Simulation summary

* gas-phase oxidative-addition TS for Co(CH2CHCH2)(CO)2 + CH3CH2I → Co(CH2CHCH2)(C2H5)I(CO)2, singlet path: ωB97X-D3(BJ) C-I distance (breaking bond) 2.50 Å, breaking-bond C-I MBO 0.62, forming Co–C bond length 2.55 Å, Mayer's bond order for the nascent cobalt-carbon bond 0.33, forming Co–I bond length 2.58 Å, Mayer's bond order for the nascent cobalt-iodine bond 0.59
* reactant complex of the gas-phase oxidative addition Rh(MeCp) + CH3CH2I → Rh(C2H5)(MeCp)I, triplet: ωB97X-D3(BJ) scissile C–I bond distance 2.14 Å, C-I Mayer bond order (bond broken by the reaction) 0.99, Rh-C bond distance (bond that forms during the reaction) 3.78 Å, Mayer bond order for the rhodium–carbon bond established in the course of the reaction 0.02, Rh-I bond distance (bond that forms during the reaction) 2.59 Å, Mayer bond order for the rhodium–iodine bond established in the course of the reaction 0.59